Task: estimate the CCSD(T)//ωB97X-D3(BJ) result for the gas-phase bond fission of TiCl<sub>4</sub> yielding TiCl<sub>3</sub> + Cl (remark: not checked against measurements; some of this molecule's thresholds have a large triples correction).
Answer: bond cleavage energy at 0 K 3.96 eV

Task: estimate the r2SCAN-D4//ωB97X-D3(BJ) result for the gas-phase bond fission of HO<sub>2</sub> yielding O<sub>2</sub> + H (parent molecule: hydroperoxyl radical) (remark: not checked against measurements).
Answer: bond cleavage energy at 0 K 1.88 eV

Q: What does r2SCAN-D4//ωB97X-D3(BJ) give for the gas-phase dissociation C5Me5H → C10H15 (SMILES [CH2]C1=C(C)C(C)C(C)=C1C) + H (parent molecule: pentamethylcyclopentadiene) (remark: not checked against measurements)?
A: The bond cleavage energy at 0 K is 3.34 eV.

Q: What does PBE0-D3(BJ)//ωB97X-D3(BJ) give for the gas-phase dissociation acnac → CH3C(O)CHC(CH3)N + CH3 (parent molecule: the neutral radical of the 4-methylamino-3-penten-2-onato ligand) (remark: not checked against measurements)?
A: The bond cleavage energy at 0 K is 3.02 eV.